[r2SCAN+D3(BJ)] GeClF3 (Cmc2_1), at 3 GPa (remark: doubtful): directionally averaged hole effective mass (harmonic mean) = 3.035 mₑ
[PBEsol] Mn2Ni4PtPd (Pmmm): electronic DOS in a window of about ±0.2 eV centered on the Fermi energy = 1.028 states/eV per atom, near-EF spin polarization = 13.84 %, largest atomic spin magnetic moment = 3.341 μ_B
[TASK] lead monotelluride (P6_3/mmc), -1% uniaxial strain along [0001]: E_onset (α = 10 μm⁻¹) = 2.307 eV, power reflection coefficient at 589 nm = 42.48 %, RI at 589 nm = 4.741, extinction coefficient at 589 nm = 0.116, RI at 193 nm = 0.722, extinction coefficient at 193 nm = 2.183; vs expt.: unstrained PbTe (Fm-3m): refractive index = 5.8
[SevenNet-0 (machine-learned potential)] CdHg7S5Se3 (P3m1): B0 = 46 GPa
[PET-OMat-S (machine-learned potential)] Ba4MgIn3 (R-3m): lowest zone-centre optic mode frequency (negative when imaginary) = 42.10 cm-1
[r2SCAN] Sr2B2O5 (Immm): me* = 0.57 mₑ
[PBEsol] indium gallium phosphide InGa5P6 (Pmm2), +1.5% shear strain between [100] and [010]: calculated direct gap Eg,dir = 1.359 eV
[SOGGA11] Mg2AgAlS4 (Aem2): configurational energy (I-42m ordering taken as zero) = 24.86 meV/atom